Calculated properties

formula  symmetry  case  functional  remark  result  lab value
hexagonal Zr₂Co₁₂P₇  P6̄, No. 174  point defect Se_P (site 1 of 3), substituted fraction x = 1/14  DFT (PBEsol)  -  length of lattice vector a 8.866 Å; lattice parameter c 3.494 Å; mean distance between the dopant and its 3 nearest neighbours 2.190 Å; per-atom volume change ΔV/V0 1.134 %  -
(110) monoclinic Na₃BiO₄ surface  P2/c, No. 13  8.5-Å-thick slab  r2SCAN meta-GGA  -  average nearest-neighbor distance ⟨dNN⟩ 2.148 Å; vertical distance between the film's topmost and bottommost nuclei 7.620 Å; smallest interatomic separation 2.036 Å  -
monoclinic Cu₂Ge₃O₈  C2/m, No. 12  -  r2SCAN meta-GGA  not the ground state  magnetic moment 0.15 μB per atom  -
rhombohedral ordered Hf₀.₅Ti₀.₅N  R3m, No. 160  point defect Hf_Ti×, 28-atom supercell, elemental reference states  r2SCAN+SOC  doubtful: it includes the strain energy of another functional's geometry  defect formation enthalpy ΔHf 0.02 eV  -
hexagonal boron nitride  P6̄m2, No. 187  -  r2SCAN+rVV10  -  length of lattice vector a 2.502 Å; lattice parameter c 6.449 Å; mass density 2.357 g cm⁻³; average nearest-neighbor distance ⟨dNN⟩ 1.445 Å; mean B–neighbor distance (3 nearest neighbors) 1.445 Å  a = 2.504, c = 6.674 Å (α-BN, graphite type); BN (phase not stated): density = 2.2 g/cm³ (vapour-deposited, anisotropic)
L12 Pt3In  Pm-3m  (311) surface, 7.2 Å film  r2SCAN meta-GGA  -  calculated bandgap energy 0.00 eV  bulk Pt3In (Cu3Au type, Pm-3m): band gap = 0 eV (a metal, no gap)
Mo3Ni2N  P4132  neutral N vacancy, 24-atom cell  PBEsol+DMFT  -  largest persistent d-electron local moment in the paramagnet 0.107 μB; largest instantaneous d-shell magnetic moment 1.763 μB  -
Ca5Pb3  P63/mcm  -  vdW-DF3-opt2  doubtful: it includes the strain energy of another functional's geometry  formation energy -0.58 eV per atom  -
H2FePO5  C2/c  N substituting for O (next to 2 H), 5% N  r2SCAN+rVV10  not the ground state; doubtful: the cell isn't fully relaxed  calculated largest eigenvalue gap in the neighborhood of the Fermi level 0.503 eV; calculated E_gap (HOMO-LUMO) 0.383 eV  -
triclinic ordered In₀.₁₂₅Ga₀.₈₇₅Te₀.₂₅Se₀.₇₅  P1, No. 1  point defect V_Ga× (site 1 of 7), 32-atom supercell, elemental reference states  PBEsol+D3(BJ)  doubtful: it includes the strain energy of another functional's geometry  defect formation enthalpy ΔHf 2.77 eV  -
(010) monoclinic BeZn₃SeTe₃ surface  Cm, No. 8  6.2-Å-thick slab  HSE06 hybrid DFT  -  ionization energy 6.01 eV  -
Sc6IrAs2  P-62m  (10-10) surface, 12.6 Å film  DFT-LDA  -  electronic DOS in a window of about ±0.2 eV centered on the Fermi energy 1.180 states/eV per atom  -
triclinic HgZn₅Se₆  P1, No. 1  -  HSE06 hybrid DFT  -  calculated largest eigenvalue gap in the neighborhood of the Fermi level 1.705 eV; calculated E_gap (HOMO-LUMO) 1.705 eV  -
ZrSeTe  P21/m  -  r2SCAN+D3(BJ)  -  atomic volume 28.8 Å³ per atom  -
HfWO4  I41md  (110) surface, 7.2 Å film  WC  doubtful: it includes the strain energy of another functional's geometry  surface energy σ 1.39 J/m^2  -
tetragonal Y₂FeZnC  P4/mmm, No. 123  point defect V_C×, 30-atom supercell  r2SCAN meta-GGA  doubtful  mean outward NN displacement Δr around the defect -0.091 Å; maximum change in position of a host atom 0.104 Å  -